crystal	space group	functional	result
CaO2H2	C2/c	r²SCAN	effective mass of holes at 7° to the ab-plane normal 1.3 mₑ; effective hole mass along a direction 7° from the a axis 8.3 mₑ; b-axis hole mass m_h,b 8.4 mₑ
RbLiPbCl4	P21/m	r2SCAN+rVV10	b-axis hole mass m_h,b 1.9 mₑ; effective mass of holes at an angle of 9° to [101] 2.5 mₑ; effective mass of holes at an angle of 8° to [10−1] 8.1 mₑ
NpRh2Cs2S6	C2/m	r2SCAN+rVV10	effective hole mass parallel to a 2.9 mₑ; b-axis hole mass m_h,b 7.2 mₑ; m_h* (⊥ ab plane) 15 mₑ
Au3RbCs2	P4/mmm	r²SCAN	hole effective mass in the ab plane 0.23 mₑ; c-axis hole effective mass 0.21 mₑ
VTi3Sr4O12	I4/mmm	r2SCAN+U	c-axis hole effective mass 2.2 mₑ
NbFeF6	P-1	r2SCAN+U	effective mass of holes at 38° to the ab-plane normal 3.6 mₑ; m_h at 21° to the (100) plane normal 14 mₑ; m_h* (9° from b) 19 mₑ
NbRb2O3F	I4mm	r²SCAN	hole effective mass in the ab plane 1.1 mₑ
MnNa2P5O15	P2_1/m	r2SCAN+U	effective hole mass parallel to a 9.9 mₑ; b-axis hole mass m_h,b 38 mₑ
TiFe2O4	C2/c	r2SCAN+U	m* of holes at 14° from the c-axis 2.5 mₑ; b-axis hole mass m_h,b 6.5 mₑ; m_h at 14° to the (100) plane normal 19 mₑ
AuLaTe2	Pm	r2SCAN+rVV10	m_h at 6° to the (100) plane normal 0.36 mₑ; b-axis hole mass m_h,b 1.9 mₑ; m* of holes at 6° from the c-axis 2.1 mₑ
PdCu3Rb2F12	R-3m	r²SCAN	hole effective mass in the ab plane 38 mₑ; c-axis hole effective mass 6.4 mₑ
C7H6N4Zn	C2/c	r2SCAN+rVV10	m_h at 6° to the (100) plane normal 2.9 mₑ; m* of holes at 6° from the c-axis 10 mₑ; b-axis hole mass m_h,b 21 mₑ